C at the Σ9 (114)[1-10] symmetric tilt grain boundary in fcc Cu (most stable interstitial site, one solute atom per 1.08 nm²) was studied in r2SCAN meta-GGA (remark: this method missed its lab check), where its solute segregation energy, referenced to an interstitial site in bulk Cu (negative values favour segregation) equals -0.54 eV.